optPBE-vdW run on SrCu2 (space group Fd-3m), on the lattice of SrPt2 finished: electronic density of states near the Fermi level (within about 0.2 eV) = 0.608 states/eV per atom
r²SCAN run on BaRuNiGe2 (space group I-4m2) finished: ρ = 7.057 g/cm³, average nearest-neighbor distance ⟨dNN⟩ = 2.598 Å, a-axis lattice constant = 4.053 Å, unit-cell parameter c = 12.67 Å, mean distance between the nickel site and the 4 closest atoms = 2.387 Å
GGA-PBEsol run on Mg2SSe (space group R-3m) finished: lowest ω_opt(Γ) (< 0 if imaginary) = 136.1 cm-1, mean κ_lat (T = 300 K) = 5.610 W m-1 K-1, κL perpendicular to c at 300 K = 5.512 W m-1 K-1, lattice thermal conductivity in the c direction at 300 K = 5.808 W m-1 K-1, average lattice thermal conductivity of the isotopically pure crystal at 300 K = 5.776 W m-1 K-1
vdW-DF run on Hf3TaAs (space group Pm-3m) finished: average volume per atom = 24 Å³/atom
vdW-DF2 run on LaY3C8 (space group Immm) (remark: doubtful: it includes the strain energy of another functional's geometry) finished: formation energy referenced to the I4/mmm phases of YC2 and LaC2 = 29.59 meV per atom
MACE-MPA-0 (machine-learned potential) run on Hf2ZrN (space group Cmmm), +2.4% uniaxial strain along [010], other dimensions held finished: strain energy = 7.302 meV per atom, stress along the uniaxial loading direction (positive for tension) = 5.435 GPa
HSE run on In3Ga2Al2P7 (space group R3m) finished: calculated lowest direct bandgap = 1.944 eV
MACE-MPA-0 (machine-learned potential) run on tetragonal Sr2Zn3Al4Si (space group P-4m2, #115) finished: formation enthalpy = -0.3 eV/atom
r²SCAN run on orthorhombic SrAg2GaGe (space group Imm2, #44), in the SrZn2GaGe lattice finished: average nearest-neighbor distance ⟨dNN⟩ = 2.679 Å, mean distance between the Ag site and its first-shell neighbors = 2.625 Å
r²SCAN run on hexagonal RbIn2TlSe4 (space group P-6m2, #187) finished: calculated lowest direct bandgap = 1.447 eV
DFT-LDA run on tetragonal RbScF2BrCl (space group I4/mmm, #139) finished: formation energy referenced to the P4/mmm phases of RbScF2Cl2 and RbScF2Br2 = 5.585 meV per atom
SevenNet-0 (machine-learned potential) run on monoclinic La3NOS2 (space group C2/m, #12) finished: formation enthalpy = -2.4 eV/atom